Calculated properties

Within hybrid DFT (HSE06), the Ti-Ca pair (TiAl–CaAl) in wurtzite AlN (#186) (charge +1, spin 1/2, about C1 symmetry, nucleus: Al with 4 N at 1.86 to 1.94 Å, 1.94 Å from the atom with the most spin) (remark: the isotropic part lacks core polarization) is found to have a smallest-magnitude principal value of the ²⁷Al hyperfine tensor of -19.3 MHz, an intermediate-magnitude principal component of A(²⁷Al) of -21.6 MHz and a largest-magnitude principal component of A(²⁷Al) of -22.5 MHz.
Within hybrid DFT (HSE06), Y on Al's site next to a vacancy of Al in α-Al2O3 (R-3c) (charge 0, spin 1/2, about C1 symmetry, nucleus: Al with 6 O at 1.86 to 1.94 Å, 1.89 Å from the atom with the most spin) (remark: a lower, rearranged state exists; the isotropic part lacks core polarization) is found to have a smallest-magnitude principal value of the ²⁷Al hyperfine tensor of -16.9 MHz, an intermediate-magnitude principal component of A(²⁷Al) of -20.1 MHz and a largest-magnitude principal component of A(²⁷Al) of -20.4 MHz.